Calculated properties

Pca2_1 Hf0.5Zr0.5O2 (001) slab in vacuum (6 cation layers), polar axis c, Hf and Zr in alternate planes, 1×2 cell, with 2 × (OH⁻ added on the positive face and H⁺ added on the negative face), doped with 1 Zn for Hf and 1 O vacancy per 53 Å² cell, dopants in the outermost cation layer at the polarization's negative face by r²SCAN+rVV10 (remark: not checked against measurements; includes a lasting rearrangement of the host) -> mean change on doping in the bond vectors of cation layer 1 (counted from the polarization's positive face) 0.00 Å, mean change on doping in the bond vectors of cation layer 2 (counted from the polarization's positive face) 0.01 Å, mean change on doping in the bond vectors of cation layer 3 (counted from the polarization's positive face) 0.02 Å, mean change on doping in the bond vectors of cation layer 4 (counted from the polarization's positive face) 0.05 Å, mean change on doping in the bond vectors of cation layer 5 (counted from the polarization's positive face) 0.17 Å, mean change on doping in the bond vectors of cation layer 6 (counted from the polarization's positive face) 0.57 Å